Calculated properties

compound, space group, system, functional, remark, result
SrMg2MoN4, Pmn21, at 300 K, r2SCAN, -, frequency below which phonons contribute 50% of κL 52 1/cm; frequency below which phonons contribute 90% of κL 190 1/cm
tetragonal scheelite BiVO4, I41/a, -, r2SCAN, -, ν of the strongest IR band 704 1/cm; intensity of the strongest IR band 5230 km/mol; total infrared absorption intensity 9478 km/mol; highest LO frequency of the IR-active modes 887 1/cm
orthorhombic NbTe3, "Cmcm, no. 63", -, PBEsol + spin-orbit coupling, -, plasma frequency ωp 2.9 eV; root-mean-square Fermi velocity 0.42 ×10⁶ m/s; electronic density of states N(EF) for both spin directions 0.47 per eV per atom; dimensionless electron–phonon coupling (EPC) strength λ 0.44; λtr 0.41; energy below which phonons contribute 50% of the transport coupling constant λtr 12 meV
laitakarite (Bi4Se3), -, conduction electrons, r2SCAN + spin-orbit coupling, "The undoped crystal's own electrons and holes change the coefficient by 10 μV/K or more up to 10²⁰ per cm³ at 300 K, up to 10²¹ at 600 K and up to 10²¹ at 900 K, and the second set's often at heavier doping and lower temperature too. Those values hang on the overlap, and on giving electrons and holes the same relaxation time. r2SCAN can close a real gap. HSE06 gives these bands no gap", "Seebeck coefficient (1e+18 cm⁻³ doping, 300 K) -49 μV K⁻¹; Seebeck coefficient (1e+19 cm⁻³ doping, 300 K) -49 μV K⁻¹; Seebeck coefficient (1e+20 cm⁻³ doping, 300 K) -47 μV K⁻¹; Seebeck coefficient (1e+21 cm⁻³ doping, 300 K) -27 μV K⁻¹"
InGa3O6, P-1, at 600 K, r2SCAN, -, cubic anharmonicity of the forces at classical thermal amplitudes as a percentage of the harmonic term 21; percent 4-phonon contribution to τ⁻¹ of heat-carrying phonons 9; tunnelling contribution as a percentage of thermal conductivity 12
monoclinic As2S5, "C2/c, no. 15", -, r2SCAN + spin-orbit coupling, -, undoped Seebeck coefficient at 900 K -82 μV K⁻¹
Bi4V2O11, Cm, -, r2SCAN, signs depend on the cell's orientation, electro-optic coefficient r23 2.12 pm/V; electro-optic coefficient r13 -1.68 pm/V; electro-optic coefficient r51 -0.41 pm/V; electro-optic coefficient r53 0.40 pm/V
InAlN2, I-42d, -, r2SCAN, -, rms displacement of In along c at 298 K 0.068 Å; rms thermal displacement of In atoms normal to the c axis at 298 K 0.064 Å; rms displacement of Al along c at 298 K 0.061 Å; rms thermal displacement of Al atoms normal to the c axis at 298 K 0.060 Å; rms displacement of N along c at 298 K 0.068 Å; rms thermal displacement of N atoms normal to the c axis at 298 K 0.066 Å